Simulation summary

With r2SCAN, we obtain for Al5Cu3La2 (P4mm) a calculated band gap of 0.00 eV. With HSE06, we obtain for TaBa2TlO6 (Fm-3m) a calculated band gap of 4.05 eV. Calculations on BiInCo2Nb2 (I-42d) with HSE06 yield a calculated band gap of 1.07 eV. Calculations on Al5AsP4 (I-4) with HSE06 yield a calculated band gap of 2.22 eV. With HSE06, we obtain for Ru8ThSrP24 (Pm-3) a calculated band gap of 0.13 eV. Calculations on NbScCa2O6 (R3) with HSE06 yield a calculated band gap of 5.19 eV. With r2SCAN, we obtain for BiLa3O3 (C2/c) a calculated band gap of 0.64 eV. Calculations on Li2Ni9Si3O16 (Cm) with HSE06 yield a calculated band gap of 4.30 eV. With r2SCAN, we obtain for Re2RbO6 (Fd-3m) a calculated band gap of 0.00 eV. Calculations on BaSr2Ti2GeO9 (P4/mmm) with HSE06 yield a calculated band gap of 3.26 eV. Calculations on AuVO3 (Fmmm) with r2SCAN yield a calculated band gap of 0.00 eV. With r2SCAN+rVV10, we obtain for SnPtSb2 (P-1) a calculated band gap of 0.00 eV. Calculations on TiZr3Sr8Ge4O24 (Pm-3m) with PBE0 yield a calculated band gap of 5.62 eV. Calculations on Cr2TeO6 (P42/mnm) with r2SCAN+U yield a calculated band gap of 2.15 eV. With HSE06, we obtain for GaBa3N3 (P63/m) a calculated band gap of 1.17 eV. Calculations on WTeSe (P63mc) with HSE06 yield a calculated band gap of 1.27 eV.